reaction Hf(cyclo[CCHCHCHCH])Cp(NH)* → Hf(cyclo[CCHCHCHCH])(Cp)* + NH* on Hf/N-terminated HfN(100) | optB88-vdW//rev-vdW-DF2 (remark: the same calculation in rev-vdW-DF2 missed its lab check) | activation barrier from the adsorbed reactant: 2.29 eV
bixbyite In2O3 in Ia-3, Ga on In's site next to N on O's site, charge +2, C1 symmetry, local vibrational mode: the 2nd highest of 2, mainly a stretch of Ga-N | RPBE at r2SCAN's lattice (remark: its lab check passed, but had no case like this; may lie within the host's longitudinal optical band) | harmonic wavenumber: 626 cm-1
amorphous InGaZnO4 cooled from the melt at 3 K/ps, O atom (neighbours Ga at 1.77 Å (which has 4 O), Zn at 1.94 Å (4 O), In at 2.15 Å (5 O); 1.8 Å from the defect) at an O vacancy (charge +2; the missing O was bonded to 1 In, 1 Ga and 1 Zn; nearest metals Ga at 2.2 Å, In at 2.3 Å, Zn at 2.3 Å, Zn at 2.7 Å and Zn at 3.2 Å), 1 eV broadening, energy scale calibrated to ZnO's measured peak | r2SCAN with a full core hole (remark: such values missed their lab check; a learned potential made the glass) | onset of the O K-edge absorption (where the cross-section reaches 0.25 Mb): 531.99 eV | centroid of the O K-edge absorption (over 528 to 548 eV): 538.77 eV | peak energy of the O K-edge absorption (1st of 4 peaks): 533.7 eV | peak energy of the O K-edge absorption (2nd of 4 peaks): 537.6 eV | peak energy of the O K-edge absorption (3rd of 4 peaks): 541.3 eV | peak energy of the O K-edge absorption (4th of 4 peaks): 546.1 eV
non-crystalline In-Zn oxide of metal composition In:Zn = 1:5, mean spectrum of 8 random O atoms, defect-free, quenched sample 5, 1 eV broadening, energy scale calibrated to ZnO's measured peak | r2SCAN with a full core hole (remark: not checked against measurements; a learned potential made the glass) | peak cross-section of the O K-edge absorption (1st of 2 peaks): 0.94 Mb | peak cross-section of the O K-edge absorption (2nd of 2 peaks): 0.92 Mb
H_i in a-In-Ga-Zn-O (In:Ga:Zn = 1:1:2), 162-atom sample no. 4 | HSE06 (relaxed in HSE06) + transition-state theory with r2SCAN prefactors (remark: a learned potential made the glass; the activation energy is too high, to judge by measurements) | log10 of the defect's diffusivity in cm²/s (charge +1, at 100 °C): -20.8 | log10 of the defect's diffusivity in cm²/s (charge +1, at 200 °C): -16.8 | log10 of the defect's diffusivity in cm²/s (charge +1, at 300 °C): -14.1 | log10 of the defect's diffusivity in cm²/s (charge +1, at 400 °C): -12.3
monoclinic HfO2 in P21/c, interstitial W, net spin 1 μB at charge +3 and 0 μB at charge +2 | HISS (remark: this method missed its lab check) | transition level above valence band (+3/+2): 3.84 eV | transition level below conduction band (+3/+2): 2.73 eV
reaction Co(CO)3(NO)* → Co(CO)2(NO)* + CO* on the Al/Co termination of CoAl(110) precovered by CO at 4.4 per nm², 0.91 nm² cell | rev-vdW-DF2 (remark: this method missed its lab check on clean surfaces' barriers; no saddle was found on the path) | energy of the proposed path's top above the adsorbed reactant: 0.01 eV | energy of the proposed path's top relative to the gas-phase reactant: -2.61 eV | energy of the proposed path's top less that on the clean surface, both relative to the gas: 0.08 eV
intermediate in the aqueous cleavage of the Si-O bond of Si(OSiH3)3-OH (a cluster model of SiO2) by OH⁻ with N(CH3)4⁺, 3 further explicit waters, etchant at 1 mol/L, its parts already together, associative path; at this point: adduct | ωB97M-V/SMD//B3LYP-D4 | Si-O Wiberg bond order (bond to the leaving group): 0.67 | intrinsic atomic orbital charge on the central Si: 1.84 e | intrinsic atomic orbital charge on the leaving O: -0.87 e
O_i near the interfaces of Hf0.5Zr0.5O2 with a SiO2 interlayer on Si(001), 1.9 Å into the amorphous Hf0.5Zr0.5O2 from interface 3, the second interface of SiO2 with Hf0.5Zr0.5O2, bonded to 1 Hf + 1 O + 1 Zr at charge 0, bonded to 1 Hf + 1 Zr at charge -2, Fermi level at the VBM of Si, against O2 molecules | r2SCAN (remark: one site in one model; includes a wider rearrangement of the stack; the defect moves or rebonds away from this site; not converged with the cell's size; its depth differs with its charge; not checked against measurements) | formation energy (charge -2): -2.96 eV
reaction Ti(N(CH3)2)3(Cp)* + H* → Ti(N(CH3)2)3* + CpH* on Si-terminated C54-TiSi2(111) precovered with 13.2 H per nm², 1.82 nm² cell | rev-vdW-DF2 (remark: this method missed its lab check on clean surfaces' barriers; the surface itself rearranges; the layer rearranges into a lower form than its reference; the layer has a lower arrangement that the search missed; the search may have missed a lower arrangement of the layer; may include a further rebuilding of the surface; the barrier may be too low, as DFT didn't follow the whole path; only an estimate, as no saddle converged) | activation barrier from the separately adsorbed reactants: 1.38 eV
GaN(0001)–Al2SiO5 interface structure, N atom (bonded to 3 Ga at 1.93 to 1.95 Å and 1 Ge at 2.03 Å; bonded to the added Ge; 1.6 Å into the GaN from the interface at the Ga face (0001) of GaN) at a Ga dangling bond (backed by three N) with Ge in place of the Ga (charge 0; 0.6 Å into the GaN from the interface at the Ga face (0001) of GaN) in a stack | PBEsol ΔSCF on HSE06 geometries (remark: atoms' shifts narrowly missed their lab check; one small model of the interface) | core-level N 1s binding-energy shift (relative to the mean line inside the GaN without the defect): -0.01 eV | initial-state part of the N 1s shift (relative to the mean line inside the GaN without the defect): 0.05 eV | final-state (screening) part of the N 1s shift (relative to the mean line inside the GaN without the defect): -0.06 eV
amorphous In-Ga-Zn oxide (In:Ga:Zn = 5:1:6), Zn atom (neighbours O at 1.93, 1.97 and 2.04 Å; H at 1.71 Å; nearest metal Zn at 2.93 Å; 1.71 Å from the defect) at an O vacancy holding one H (charge -1; as H on metal; the missing O was bonded to 4 Zn; nearest metals Zn at 1.8 Å, Zn at 1.9 Å, Zn at 2.1 Å, Zn at 2.1 Å and Ga at 3.5 Å) | r2SCAN ΔSCF (remark: not checked against measurements; a learned potential made the glass; it may ionize in a larger cell; metals trap two of the electrons, and in HSE06 such forms are almost never as stable as charge +1; without the cell's charged background, about 0.2 eV higher per unit of positive charge) | core-level Zn 2p binding-energy shift (relative to its element's mean in the defect-free film): 0.14 eV
aluminum nitride, substitutional Zn on the Al site adjacent to substitutional Ge on the Al site (Zn_Al–Ge_Al), in its lowest form at each charge | DD-r2SCAN (remark: not checked against measurements) | lowest principal value of the elastic dipole (positive if it expands the crystal) (charge 0): 4.7 eV | middle principal value of the elastic dipole (positive if it expands the crystal) (charge 0): 5.3 eV | highest principal value of the elastic dipole (positive if it expands the crystal) (charge 0): 6.3 eV
one H atom on free-standing monolayer 1H-MoS2 with two S vacancies, one in each face and as close as they can be | r2SCAN+rVV10 (remark: r2SCAN+rVV10 missed the one such barrier measured) | energy relative to the free atom (at the transition state for passing through): -2.44 eV | energy relative to ½ H2 (at the transition state for passing through): -0.11 eV | energy relative to an adatom on the pristine sheet (at the transition state for passing through): -1.68 eV
α-Ga2O3:Sn (R-3c) with 1.56% of Ga replaced by Sn (6.5 × 10^20 cm^-3), periodic array of neutral dopants, at the undoped r2SCAN lattice, no spin-orbit coupling | r2SCAN (remark: the same calculation in HSE06 missed its lab check) | calculated change in the band gap on doping (between the host-like band edges): -0.042 eV
CH3CH2I adsorbed on F-precovered Rh(111) with 9.9 F atoms per nm², 1.01 nm² cell | RPBE//rev-vdW-DF2 (remark: the same calculation in rev-vdW-DF2 missed its lab check on clean surfaces) | adsorption energy (negative if bound): -0.53 eV | change in adsorption energy from the clean surface (positive if weaker): -0.21 eV